{"formula": "NiSn₂", "sg": "Fm3̄m", "xc": "LDA", "bulk modulus [GPa]": 103}
{"formula": "Mg2BN2I", "sg": "C2/c", "xc": "HSE06", "mean distance from the I site to its 2 nearest neighbours [Å]": 2.919}
{"formula": "CaSn₂", "sg": "P3̄m1", "xc": "GGA-PBEsol", "bulk modulus [GPa]": 40}
{"formula": "Sn₂Si₃Se₆", "sg": "C2", "xc": "HSE06", "formation energy [eV/atom]": -0.12}
{"formula": "ScCoIr2B2", "sg": "Cccm", "xc": "HSE06", "theoretical band gap [eV]": 0.00}
{"formula": "MnSTe", "sg": "F-43m", "xc": "r²SCAN", "lowest optical phonon at the zone centre (negative if imaginary) [cm⁻¹]": 105.7}
{"formula": "Al₂BAs₃", "sg": "I4̄m2", "xc": "GGA-PBEsol", "theoretical band gap [eV]": 0.69}
{"formula": "Yb2AgPtSb2", "sg": "P-4m2", "xc": "HSE06", "theoretical band gap [eV]": 0.00}
{"formula": "Cs₅HBr₄", "sg": "C2/m", "xc": "r²SCAN", "mean distance from Br to its 6 nearest neighbours [Å]": 3.633}
{"formula": "BaSrTiSe4", "sg": "P21/m", "xc": "MACE-MPA-0 (machine-learned potential)", "formation energy [eV/atom]": -1.66}
{"formula": "SrCdZn", "sg": "P4/nmm", "xc": "AM05", "density of states within about 0.2 eV of the Fermi level [states/eV per atom]": 0.660}
{"formula": "Na₂ZnSiSe₄", "sg": "I4̄", "xc": "SCAN+rVV10", "theoretical smallest direct gap [eV]": 2.796}
{"formula": "CsKS", "sg": "R3̄m", "xc": "GGA-PBEsol", "remark": "doubtful", "hole mass (harmonic mean over directions) [m_e]": 3.005}
{"formula": "CdZn₃Se₂Te₂", "sg": "R3m", "case": "+0.75% uniaxial strain along [11-20]", "xc": "PET-OMat-S (machine-learned potential)", "energy relative to the unstrained cell [meV/atom]": 0.254, "uniaxial stress, positive in tension [GPa]": 0.386}
{"formula": "ordered Mg₀.₂₅Cd₁.₇₅C", "sg": "P4̄3m", "xc": "GGA-PBEsol", "density of states within about 0.4 eV of the Fermi level [states/eV per atom]": 0.103, "highest zone-centre vibration of the computed cell [cm⁻¹]": 401.2}
{"formula": "SnSe2O6", "sg": "P21/c", "case": "-2.4% biaxial strain in the (100) plane", "xc": "revTPSS", "theoretical band gap [eV]": 3.69}
{"formula": "Ag₂GeTe₂S", "sg": "Cmc2₁", "case": "at 3 GPa", "xc": "PET-OMat-S+D3(BJ) (machine-learned potential)", "volume [Å³/atom]": 25.4}
{"formula": "PdAuCuSn", "sg": "P-1", "xc": "PBEsol+DMFT", "theoretical band gap [eV]": 0.00}
{"formula": "RuRh", "sg": "P4/mmm", "xc": "GGA-PBEsol", "volume [Å³/atom]": 13.4}
{"formula": "Y2H2O2SeS", "sg": "Pm", "xc": "LDA", "remark": "doubtful: it includes the strain energy of another functional's geometry", "formation energy [eV/atom]": -2.17}
{"formula": "Fr₂CuBr₅", "sg": "P4/mmm", "xc": "LAK", "theoretical band gap [eV]": 0.00}
{"formula": "Ti₅Cr", "sg": "P4/mmm", "xc": "PET-OMat-S (machine-learned potential)", "bulk modulus [GPa]": 103}
{"formula": "BaPdZnAl", "sg": "R3m", "xc": "r²SCAN", "volume [Å³/atom]": 24.9}
{"formula": "AlGa₃N₃As", "sg": "Cm", "xc": "HSE06", "formation energy [eV/atom]": -0.38}
{"formula": "Na₂CdZn₃AlGaSe₈", "sg": "P1", "xc": "r²SCAN", "formation energy [eV/atom]": -0.94}
{"formula": "GaSeI", "sg": "C2/m", "xc": "rVV10", "formation energy [eV/atom]": -0.67}
{"formula": "Sc₃Hf₂ZrP₆", "sg": "C2/m", "xc": "GGA-PBEsol", "bulk modulus [GPa]": 126}
{"formula": "vacancy-ordered double perovskite Cs₂TeCl₆", "xc": "HSE06", "theoretical smallest direct gap [eV]": 3.606}
{"formula": "ZrAuGa2", "sg": "P4/mmm", "xc": "GGA-PBEsol", "remark": "without LO-TO splitting", "highest zone-center phonon frequency [cm-1]": 226}
{"formula": "NOClF₄", "sg": "I4cm", "case": "at 3 GPa", "xc": "r²SCAN+D3(BJ)", "remark": "without LO-TO splitting", "highest zone-center phonon frequency [cm-1]": 2295}
{"formula": "AuSb", "sg": "I4/mmm", "xc": "r²SCAN", "resistivity times mean free path, ρλ (in the basal plane) [10⁻¹⁶ Ω m²]": 8.069}
{"formula": "ZrSn₂", "sg": "Cmcm", "xc": "r²SCAN", "lowest optical phonon at the zone centre (negative if imaginary) [cm⁻¹]": 70.06}